{"formula": "barium strontium platinum oxide BaSrPtO3", "sg": "C2/m, no. 12", "xc": "HSE06", "remark": "doubtful", "electron effective mass [m0]": 0.34}
{"formula": "GaB3PAs3", "sg": "Cm, no. 8", "xc": "PBEsol", "V/N [Å³ per atom]": 15}
{"formula": "RhAsSe", "sg": "P2_13, no. 198", "case": "10 GPa", "xc": "OFR2", "V/N [Å³ per atom]": 16}
{"formula": "indium aluminum nitride InAlN2", "sg": "Pmn2_1, no. 31", "case": "under uniaxial strain of -1.6% in the [010] direction", "xc": "DD-r2SCANH", "calculated smallest valence-to-conduction band gap at the same k-point [eV]": 2.635, "expt.": "Al0.5In0.5N (alloy, wurtzite, P63mc): optical gap 2.56 eV (film, sputtered on sapphire, degenerate n-type 10^20-10^21 cm-3, Burstein-Moss shifted)"}
{"formula": "full-Heusler Co2MnGa", "case": "-2% isotropic strain within the (111) plane", "xc": "r2SCAN+SOC", "density of states within about 0.2 eV of the Fermi energy [states/eV per atom]": 0.592, "maximum atom-resolved spin moment [Bohr magnetons]": 2.963, "max. abs. orbital moment on a single atom [Bohr magnetons]": 0.012, "expt.": "unstrained Co2MnGa (L21, Fm-3m): ordered moment 3 μB (for Mn)"}
{"formula": "Mg-Y-Pd-Au compound MgYPdAu", "sg": "F-43m, no. 216", "xc": "PET-OMAD-S (machine-learned potential)", "polycrystalline longitudinal elastic wave velocity v_l [km s⁻¹]": 3.640, "aggregate shear-wave velocity V_S [km s⁻¹]": 1.513, "Debye temperature derived from elastic moduli [K]": 190.3}
{"formula": "sodium platinum selenide Na2PtSe2", "sg": "Cmc2_1, no. 36", "case": "under uniaxial strain of +1.2% in the [010] direction", "xc": "AK13", "calculated smallest valence-to-conduction band gap at the same k-point [eV]": 2.141}
{"formula": "Ru-Mn compound RuMn", "sg": "R-3m, no. 166", "case": "at the lattice parameters of NiMn", "xc": "r2SCAN", "lowest zone-center optical phonon frequency (negative if imaginary) [1/cm]": -111.6}
{"formula": "Mn2STe", "sg": "Pmn21", "case": "at 1.5 GPa", "xc": "MS2", "net spin moment [μB per atom]": 2.5}
{"formula": "nickel indium tin antimonide Ni2In2SnSb", "sg": "P-4m2, no. 115", "xc": "MACE-MPA-0 (machine-learned potential)", "formation energy per atom [eV atom⁻¹]": -0.2}
{"formula": "Cd2In2O5", "sg": "R3m", "case": "on the lattice of Zn2In2O5", "xc": "HSE06", "calculated smallest valence-to-conduction band gap at the same k-point [eV]": 1.930}
{"formula": "Ca-Au-Zn compound CaAuZn2", "sg": "R3m, no. 160", "xc": "HSE06", "formation energy per atom [eV atom⁻¹]": -0.4}